compound & symmetry & case & theory & remark & ΔE$_f$ [eV] \\
\hline
Mo$_3$VS$_6$Se$_2$ & #156 & neutral S-on-Se antisite (S$_\text{Se}$) (site 1 of 2), 36-atom supercell, referenced to the pure elements & HSE06+D3(BJ) & doubtful: it includes the strain energy of another functional's geometry & -0.44 \\